DFT results

Compound	Space group	Functional	Result
Zr$_3$Ti$_2$Ga$_3$	P6$_3$/mcm	r²SCAN	ρλ along the worst axis 34.3 ×10⁻¹⁶ Ω m²; transport spin polarization P$_t$ -18 %
CaNi$_6$B$_4$	P$\bar{3}$m1	r²SCAN	ρλ along the worst axis 17.1 ×10⁻¹⁶ Ω m²
Pd$_5$Ga$_3$	Pbam	r²SCAN	ρλ along the worst axis 21.0 ×10⁻¹⁶ Ω m²
Pd$_3$Sn$_2$	Ibam	r²SCAN	ρλ along the worst axis 17.1 ×10⁻¹⁶ Ω m²
ScCu$_4$Zn$_4$	I4/mmm	r²SCAN	ρλ along the worst axis 12.5 ×10⁻¹⁶ Ω m²
LaFe$_2$SiP	I4mm	r²SCAN	ρλ along the worst axis 42.6 ×10⁻¹⁶ Ω m²
Hf$_2$W$_2$C$_3$	C2/m	r²SCAN	ρλ along the worst axis 18.5 ×10⁻¹⁶ Ω m²
Ca$_2$InGa	P4/mmm	r²SCAN	ρλ along the worst axis 16.8 ×10⁻¹⁶ Ω m²
Co$_4$Ni	I4/m	r²SCAN	ρλ along the worst axis 7.31 ×10⁻¹⁶ Ω m²; transport spin polarization P$_t$ 58 %
Sc$_6$As$_2$SeS$_3$	C2/m	r²SCAN	ρλ along the worst axis 20.5 ×10⁻¹⁶ Ω m²
HfTi2C	R-3m	r²SCAN	ρλ along the worst axis 15.9 ×10⁻¹⁶ Ω m²
NiAsTe	Pmn2$_1$	r²SCAN	ρλ along the worst axis 15.2 ×10⁻¹⁶ Ω m²
TaCoIr2	P4/mmm	r²SCAN	ρλ along the worst axis 17.4 ×10⁻¹⁶ Ω m²
Sr$_4$YZn$_5$	P4/mmm	r²SCAN	ρλ along the worst axis 26.2 ×10⁻¹⁶ Ω m²
BaAu10Al2	Fmmm	r²SCAN	ρλ along the worst axis 26.4 ×10⁻¹⁶ Ω m²
Ni$_4$Zn	I4/m	r²SCAN	ρλ along the worst axis 9.88 ×10⁻¹⁶ Ω m²; transport spin polarization P$_t$ 74 %
Hf$_6$CrGa$_2$	P$\bar{6}$2m	r²SCAN	ρλ along the worst axis 38.9 ×10⁻¹⁶ Ω m²
Pd$_8$Cu	I4/mmm	r²SCAN	ρλ along the worst axis 6.57 ×10⁻¹⁶ Ω m²; transport spin polarization P$_t$ 1 %
Fe$_2$Rh$_3$Ir$_5$	C2/m	r²SCAN	ρλ along the worst axis 17.7 ×10⁻¹⁶ Ω m²
LaPd2Si	Pnma	r²SCAN	ρλ along the worst axis 62.2 ×10⁻¹⁶ Ω m²
SnGeSe3	P-31m	r2SCAN+rVV10	ρλ along the worst axis 38.0 ×10⁻¹⁶ Ω m²
LaRhZn$_3$	P2$_1$/m	r²SCAN	ρλ along the worst axis 24.3 ×10⁻¹⁶ Ω m²
MnCuGa	P-62m	r²SCAN	ρλ along the worst axis 27.9 ×10⁻¹⁶ Ω m²
Cu6GaGe	Pmm2	r²SCAN	ρλ along the worst axis 10.4 ×10⁻¹⁶ Ω m²
Ba$_4$Rh$_2$AgZn	P$\bar{6}$m2	r2SCAN+rVV10	ρλ along the worst axis 35.7 ×10⁻¹⁶ Ω m²
PuPt$_2$In$_7$	I4/mmm	r²SCAN	ρλ along the worst axis 29.1 ×10⁻¹⁶ Ω m²
Pd$_4$Ga$_3$Si	R3	r²SCAN	ρλ along the worst axis 19.0 ×10⁻¹⁶ Ω m²
Ca$_2$Ni$_{15}$Cu$_2$	R$\bar{3}$m	r²SCAN	ρλ along the worst axis 14.3 ×10⁻¹⁶ Ω m²; transport spin polarization P$_t$ 54 %
NbW$_2$Mo$_8$	C2/m	r²SCAN	ρλ along the worst axis 9.19 ×10⁻¹⁶ Ω m²
Y$_2$Ga$_2$Al	C2/m	r²SCAN	ρλ along the worst axis 33.8 ×10⁻¹⁶ Ω m²; transport spin polarization P$_t$ 13 %
TiVCP	P$\bar{6}$m2	r²SCAN	ρλ along the worst axis 35.0 ×10⁻¹⁶ Ω m²
Sc$_2$Zr$_2$Ag	I4/mmm	r²SCAN	ρλ along the worst axis 16.2 ×10⁻¹⁶ Ω m²